## LaCN2Cl in P21/m, +4.5% biaxial strain in the (001) plane, other dimensions held
GGA-PBEsol results
strain energy per atom: 40.00 meV per atom
average in-plane stress (σxx + σyy)/2 (tensile > 0): 8.226 GPa

## rhombohedral N2SiZn in R3m
r2SCAN+D3(BJ) results
electron band mass: 0.25 m_0

## In3GaSbP3 in R3m, -0.5% biaxial strain in the (0001) plane
r²SCAN results
remark: without LO-TO splitting
highest optical phonon frequency at Γ: 314 cm⁻¹

## trigonal gallium indium nitride GaIn3N4 in P3m1, under +3.6% shear between [11-20] and [0001]
GGA-PBEsol results
strain energy per atom: 2.993 meV per atom
shear component of the stress tensor: 1.848 GPa